First-principles data

[LC-ωPBE + transition-state theory with a kT/h prefactor] dangling bond on Si bonded to two C and one O, near the interface between SiO₂ and the underlying 3C-SiC(001), 0.8 Å into the 3C-SiC from interface 1, total charge 0, reaction: Si• + H2 → Si-H + H (remark: one path at one site in one model; may include a change elsewhere in the stack; the reactants have a lower arrangement; the same calculation in HSE06 missed its lab check): log₁₀ of the forward reaction rate (s⁻¹) including zero-point energy at 125 °C = 6.0, log₁₀ of the forward reaction rate (s⁻¹) including zero-point energy at 400 °C = 9.1
[RPBE + transition-state theory with a kT/h prefactor] an O vacancy near the interface of amorphous Al2O3 on SnO(001), 7.6 Å into the SnO from interface 1, total charge 0, reaction: the O vacancy + H2 → 2 H on its cations (remark: one path at one site in one model; not checked against measurements): log₁₀ of the forward reaction rate (s⁻¹) including zero-point energy at 125 °C = 10.4, log₁₀ of the forward reaction rate (s⁻¹) including zero-point energy at 400 °C = 11.6, log10 k_r (s⁻¹, ZPE-corrected, T = 125 °C) = 1.4, log10 k_r (s⁻¹, ZPE-corrected, T = 400 °C) = 6.3
[r2SCAN+rVV10 + transition-state theory with a kT/h prefactor] SiO2 on Si(001), Si dangling bond (backed by three Si, a centre of the Pb family) near the interface, 0.9 Å into the Si from interface 1, total charge 0, reaction: Si-H + HF → Si-F + H2 (remark: one path at one site in one model; not checked against measurements): log₁₀ of the forward reaction rate (s⁻¹) including zero-point energy at 125 °C = -3.5, log₁₀ of the forward reaction rate (s⁻¹) including zero-point energy at 400 °C = 3.5, log10 k_r (s⁻¹, ZPE-corrected, T = 125 °C) = -15.5, log10 k_r (s⁻¹, ZPE-corrected, T = 400 °C) = -3.6
[HISS + transition-state theory with a kT/h prefactor] regular silicon–oxygen bond near the interface of SiO₂ on Si₀.₇₅Ge₀.₂₅(001) strained to silicon, 0.8 Å into the amorphous SiO2 from interface 1, total charge 0, reaction: Si-O + H2O → Si-OH + H-O (remark: one path at one site in one model; the bonds that change differ from those named; not checked against measurements): log₁₀ of the forward reaction rate (s⁻¹) including zero-point energy at 125 °C = -13.7, log₁₀ of the forward reaction rate (s⁻¹) including zero-point energy at 400 °C = -2.6, log10 k_r (s⁻¹, ZPE-corrected, T = 125 °C) = 7.3, log10 k_r (s⁻¹, ZPE-corrected, T = 400 °C) = 9.9